Ti4GeSi7 (C2, #5), under +3.6% shear between [001] and [010]
functional: SevenNet-0 (machine-learned potential)
strain energy: 2.564 meV/atom
shear component of the stress tensor: 1.562 GPa

MnFeGa2F10 (C2/m, #12)
functional: GGA-PBE
magnetic moment: 0.6 μB/atom

Fe3Si (Fm-3m), on the lattice of Fe3Ga
functional: AM05
N(E) within ~0.2 eV of E_F: 0.750 states/eV per atom
Fermi velocity averaged over the Fermi surface: 2.755 10⁵ m/s
spin polarisation near the Fermi level: -24.71 %
maximum site-projected spin moment: 2.560 Bohr magnetons
expt.: unstrained Fe3Si (DO3, Fm-3m): ordered moment = 2.2 μB (for Fe, B site)

hcp Co (P63/mmc, #194)
functional: revPBE
N(E) within ~0.2 eV of E_F: 0.899 states/eV per atom
Fermi velocity averaged over the Fermi surface: 3.274 10⁵ m/s
spin polarisation near the Fermi level: -66.81 %
maximum site-projected spin moment: 1.650 Bohr magnetons
expt.: ordered moment = 1.72 μB (for Co, 0 K, neutron diffraction)